First-principles data

crystal & symmetry & case & theory & computed band gap [eV] & measured \\
\hline
orthorhombic Ta$_{2}$O$_{5}$ & Pmmn & biaxially strained by -1% in the (001) plane & r²SCAN+SOC & 3.01 & unstrained Ta2O5 (phase not stated): band gap = 4.2 eV (300 K) \\
CsSiO6I & P312 & - & PBE0+SOC & 5.70 & - \\
trigonal Sn$_{3}$NbS$_{2}$Se$_{6}$ & P3m1 & cell parameters taken from NbMo$_{3}$S$_{2}$Se$_{6}$ & rVV10 & 0.00 & - \\
orthorhombic In$_{3}$SbTe$_{2}$ & Immm & - & hybrid DFT (HSE06) & 0.00 & - \\
orthorhombic GaTaHf & Fmmm & - & mBEEF & 0.00 & - \\
tetragonal GaLa$_{2}$Te & P4/mmm & - & DFT (PBEsol) & 0.00 & - \\
orthorhombic IrFeSi$_{8}$ & Cmmm & - & DFT (PBEsol) & 0.00 & - \\
stannite-type SnZnAg$_{2}$S$_{4}$ & - & biaxially strained by -1% in the (110) plane & RS-DDH & 1.41 & - \\